DFT results

Q: What does PW6B95-D3(BJ)//ωB97X-D3(BJ) give for the reactant complex of the gas-phase abstraction MoH2(EtCp)2 + OH → MoH2(cyclo[C(CHCH3)CHCHCHCH])(EtCp) + H2O (calculated as a doublet) (remark: not checked against measurements)?
A: The enthalpy at 298 K relative to the separated reactants is -138.7 kJ/mol.

Task: estimate the r2SCAN ΔSCF result for F on Te's site in zinc-blende CdTe [F-43m] (charge -1, atom: F with 2 Cd at 2.21 to 2.22 Å, part of the defect) (remark: such values missed their lab check, which had only other elements).
Answer: core-level F 1s binding-energy shift (relative to F on Te's site at charge +1) -0.73 eV, initial-state part of the F 1s shift (relative to F on Te's site at charge +1) -0.52 eV and final-state (screening) part of the F 1s shift (relative to F on Te's site at charge +1) -0.21 eV

Task: estimate the r2SCAN on HSE06 geometries result for a boron-on-carbon substitution paired with hydrogen at an interstitial site (B_{C}–H_{i}) in β-carborundum (3C polytype, charge +1, spin 1/2, about C2v symmetry, nucleus: C with 4 Si at 1.87 to 1.89 Å, 3.12 Å from the atom with the most spin, mean of 4 alike) (remark: probably depends on the cell's size; in a test radical the isotropic part was over 25% off the all-electron value).
Answer: isotropic ¹³C hyperfine coupling a 3.61 MHz and axial ¹³C hyperfine coupling b (A∥ = a + 2b) 2.75 MHz

Task: estimate the TASK on r2SCAN geometries result for Zn2SnO4 (P4122) doped with Mo on 3.12% of the Zn sites (7.7×10²⁰ cm⁻³) (periodically repeated neutral dopants, site with 6 O neighbors, r2SCAN lattice constants of the pristine host, no SOC) (remark: not checked against measurements).
Answer: theoretical mean energy of the majority-spin Mo d level in the gap (above the valence band edge) 1.78 eV, theoretical bottom of the majority-spin Mo d level in the gap (above the valence band edge) 1.60 eV, theoretical top of the majority-spin Mo d level in the gap (above the valence band edge) 1.91 eV, filling of the majority-spin Mo d level in the gap 100 % and share on Mo of the majority-spin Mo d level in the gap 78 %

Task: estimate the DD-PBE0 on HSE06 geometries result for a lithium-on-gallium substitution paired with a nitrogen-on-oxygen substitution (Li_{Ga}–N_{O}) in beta-gallia [#12] (charge +2, spin 1/2, on the Ga site with 4 O at a mean 1.84 Å and the O site with 3 Ga at a mean 1.87 Å, about C1 symmetry, nucleus: Li with 4 O at 1.73 to 2.12 Å, 1 N at 2.15 Å and 1 Ga at 2.42 Å, part of the defect, 2.15 Å from the atom with the most spin).
Answer: isotropic ⁷Li hyperfine coupling a -6.40 MHz, axial ⁷Li hyperfine coupling b (A∥ = a + 2b) 2.30 MHz, quadrupole coupling eQVzz/h of ⁷Li 0.25 MHz and net spin on the atom (in its Voronoi cell) 0.017 electrons

Task: estimate the B3LYP-D4/C-PCM result for the first transition state in the aqueous cleavage of the Si-C bond of Si(OH)3-CH3 (a cluster model of a low-k organosilicate) by F⁻ (6 further explicit waters, etchant at 1 mol/L, associative path; at this point: Si-F forms).
Answer: Si-C distance (bond to the leaving group) 1.862 Å, magnitude of the imaginary frequency 137 cm-1, Si-F distance (forming bond) 2.218 Å and angle between the forming bond and the bond to the leaving group 83 degrees

Q: What does DFT (r2SCAN) give for vacancy-mediated lithium diffusion in orthorhombic rhodium monosilicide [#62] (Si-substitutional, in a pair with V_Si, axes chosen so that c > a > b) (remark: not checked against measurements)?
A: The solute-vacancy binding energy (positive if they attract) is 0.20 eV.

Task: estimate the r2SCAN on HSE06 geometries result for a lithium-on-gallium substitution paired with an oxygen-on-nitrogen substitution (Li_{Ga}–O_{N}) in wurtzite gallium mononitride [#186] (charge +1, spin 1, about C1 symmetry, nucleus: Ga with 4 N at 1.93 to 1.95 Å, 1.95 Å from the atom with the most spin, the 2nd highest in isotropic coupling's size of 3 such) (remark: the isotropic part lacks core polarization; in a test radical the isotropic part was over 25% off the all-electron value).
Answer: isotropic ⁶⁹Ga hyperfine coupling a -49.9 MHz and axial ⁶⁹Ga hyperfine coupling b (A∥ = a + 2b) 0.86 MHz

Q: What does TASK on r2SCAN geometries give for InAs (F-43m) with N on 6.25% of the As sites (1.1×10²¹ cm⁻³) (periodic array of neutral dopants, at the undoped r2SCAN+rVV10 lattice, no spin-orbit coupling) (remark: not checked against measurements)?
A: The shift of the valence band edge on doping (aligned at the host's cores) is -0.065 eV, the spectral weight kept by the valence band edge is 91 %, the share of the valence band edge on N is 2.7 %, the shift of the conduction band edge on doping (aligned at the host's cores) is -0.568 eV, the spectral weight kept by the conduction band edge is 83 % and the share of the conduction band edge on N is 5.1 %.

Task: estimate the DFT (r2SCAN) result for an O atom (bonded to 1 Ga and 3 Zn; 3.13 Å from the defect) at an O vacancy (charge 0; the missing O was bonded to 1 Ga and 3 Zn; nearest metals Zn at 1.5 Å, Zn at 1.6 Å, Zn at 1.9 Å, Ga at 1.9 Å and Zn at 3.7 Å) in amorphous Ga-Zn oxide (Ga:Zn = 1:1) (remark: such values missed their lab check; a learned potential made the glass).
Answer: quadrupole coupling C_Q of ¹⁷O 1.40 MHz and field-gradient asymmetry η 0.42

Q: What does DFT (r2SCAN) give for NbN [Fm-3m] (under a constant hydrostatic tension of 2 GPa, in tension along [111], other stresses relaxed, stress and strain counted from the hydrostatic state) (remark: in r2SCAN the structure is unstable, or nearly so, even before it's strained)?
A: The volume change (at 30% tensile strain) is 10.6 %, the volume change (at 32.5% tensile strain) is 12.1 %, the volume change (at 35% tensile strain) is 13.8 %, the volume change (at 37.5% tensile strain) is 15.7 %, the volume change (at 40% tensile strain) is 17.6 % and the volume change (at 42.5% tensile strain) is 19.4 %.

Q: What does DFT (r2SCAN) give for Mn diffusion in bulk bcc Mo (remark: this method missed its lab check)?
A: The energy of the substitutional Mn above the most stable state of Mn there is 0.00 eV and the energy of the pair of substitutional Mn and a vacancy on Mo sites above the most stable state of Mn there is 2.98 eV.

Q: What does r2SCAN on PBEsol geometries give for vanadium atoms randomly occupying aluminum lattice sites in cubic nickel monoaluminide [#221] (2.8 per 100 lattice sites, i.e. 6% of the Al sublattice, ferromagnetic initialization) (remark: this functional tends to overestimate metals' moments)?
A: The mean size of an atom's magnetic moment is 0.02 μB and the largest size of an atom's magnetic moment is 1.14 μB.

Task: estimate the ωB97M-V/SMD//B3LYP-D4 result for NH3-assisted hydrolysis of the Si–O bond in the SiO2 cluster model Si(OH)F2-OSi(OH)3 in aqueous solution (1 M etchant, 3 more waters treated explicitly, associative channel) (remark: this method missed its lab check).
Answer: Gibbs energy barrier at 25 °C (largest rise from the reactants or any minimum reached first) 56.7 kJ/mol, log10 of the Eyring rate per bond in s⁻¹ (25 °C, 1 mol/L of etchant) 2.9 and log10 of the second-order Eyring rate constant per bond in L mol⁻¹ s⁻¹ (25 °C, dilute limit) 8.5

Task: estimate the transition-state theory on RPBE with r2SCAN+rVV10's prefactor result for an individual aluminum atom adsorbed on the (111) surface of gold under an equibiaxial compressive strain of 1.5% (remark: not checked against measurements; the prefactor is assumed, and may be tenfold off; only a scale, as the barrier is under 3 kT).
Answer: rate per path of exchange with a surface atom (100 °C) 1.9e+11 s⁻¹, rate per path of exchange with a surface atom (250 °C) 4.4e+11 s⁻¹ and rate per path of exchange with a surface atom (400 °C) 7.1e+11 s⁻¹

Task: estimate the hybrid DFT (HSE06) result for a carbon-on-oxygen substitution paired with a lanthanum-on-hafnium substitution (C_{O}–La_{Hf}) in monoclinic hafnium dioxide (charge -2, spin 1/2, on the O site with 4 Hf at a mean 2.20 Å, about C1 symmetry, nucleus: O with 4 Hf at 2.09 to 2.34 Å, 2.65 Å from the atom with the most spin) (remark: the sign means little, as η is near 1).
Answer: quadrupole coupling eQVzz/h of ¹⁷O -0.85 MHz and field-gradient asymmetry η 0.96

Q: What does r2SCAN+rVV10 give for h-BN-like ZnO with 8.33% In and 4.17% compensating vacancies on the cation sublattice, constrained to be planar (stress-free, Zn42In4O48 SQS supercell, one configuration) (remark: not checked against measurements)?
A: The lattice constant a is 3.437 Å and the lattice constant c is 4.479 Å.

Task: estimate the PW6B95-D3(BJ)//ωB97X-D3(BJ) result for an intermediate in the gas-phase formation of Rh(CH3)3 and Al(CH3)2Cl from Rh(CH3)2Cl and Al(CH3)3 via ligand exchange (2S+1 = 1, both reactant-side and product-side bonds present) (remark: not checked against measurements).
Answer: enthalpy at 298 K relative to the separated reactants -184.2 kJ/mol

Q: What does DFT (PBEsol) give for a perovskite BaZrO3 supercell of 8 formula units with 1 Zr replaced by Sc and 1 H added interstitially (lowest-energy configuration found, zero stress, space group Pm, pseudocubic axes a ≤ b ≤ c, single-domain response at 0 K and constant strain) (remark: the same calculation in r2SCAN+rVV10 missed its lab check)?
A: The mean static permittivity is 48.5, the static permittivity along a is 46.2, the static permittivity along b is 53.7 and the static permittivity along c is 45.7.

Task: estimate the ωB97M-V//r2SCAN+rVV10 result for the reaction PH3(g) + Cl* → PH2* + HCl(g) (exchange with a surface group; the molecule's H atom bonds to the surface group's Cl atom, and the rest of the molecule stays on the surface) at a surface Ga atom at the trench's edge on otherwise clean GaAs(001) with the β2(2×4) reconstruction (with an H-terminated As neighbour, 2.55 nm² supercell) (remark: not checked against measurements).
Answer: adsorption energy before reaction (negative if bound) -0.95 eV, reaction energy (from the separated reactants to the separated products) 1.36 eV, reaction energy (from the separated reactants to the separated products, at the best site found) 0.66 eV, reaction energy (from the separated reactants to the adsorbed products, before desorption) 0.78 eV and desorption energy of the gaseous product 0.58 eV

Q: What does HSE06 on r2SCAN geometries give for an O atom (bonded to 1 In and 3 Zn; 2.91 Å from the defect) at an O vacancy holding one H (charge +1; as H on metal; the missing O was bonded to 4 Zn; nearest metals Zn at 1.8 Å, Zn at 1.8 Å, Zn at 2.0 Å, Zn at 2.4 Å and Zn at 3.1 Å) in amorphous indium zinc oxide with an atomic In:Zn ratio of 1:2 (remark: such values missed their lab check; a learned potential made the glass)?
A: The quadrupole coupling C_Q of ¹⁷O is -2.75 MHz.

Task: estimate the TASK result for the F_N defect near the Al2O3-on-GaN(0001) interface (depth 6.2 Å in the GaN, Ga-polar (0001) face against Al2O3, interface 1) (remark: one site in one model; shallow levels aren't counted).
Answer: stable charge with the Fermi level at the VBM of GaN 2 e and stable charge with the Fermi level at the CBM of GaN 0.00 e

Q: What does r2SCAN+rVV10 give for a bilayer of HfSSe (S-Hf-Se from the bottom) on GaSe sliding from AbbA BcA to AbbA CaB stacking (stacking notation starts at the bottom, capitals mark anions, common in-plane lattice imposed on the layers) (remark: not checked against measurements; the shear stress is rough)?
A: The peak interlayer shear stress (out of AbbA BcA stacking) is 332 MPa.

Task: estimate the LAK result for Al_Zr in the TiN(001)/a-ZrO2/TiN(001) stack with 5.2 excess O per nm² (2.5 Å from the outermost atomic plane of the electrode at interface 1, coordinated by 1 N and 6 O, 8.6×10¹³ cm⁻²) (remark: one site in one model; includes a wider rearrangement of the stack; only its sign was checked against measurements).
Answer: shift of the electron barrier (positive if the effective work function rises) 0.18 eV